Simulation summary

crystal	symmetry	system	method	remark	result
Ge<sub>2</sub>N<sub>2</sub>O	Cc	(010) surface, 5.4 Å film	DFT-PBE	-	ionization potential 6.9 eV
Nb2CO2Se	P21	(100) surface, 10.9 Å film	HSE06@PBE	-	calculated smallest direct gap 1.695 eV
Bi<sub>3</sub>SbSn<sub>4</sub>O<sub>14</sub>	R-3m	-	BLYP	doubtful	mean electron mass 0.42 electron masses
Ti2GeSi3	C2	(100) surface, 4.2 Å film	vdW-DF-cx	-	calculated band gap 0.0 eV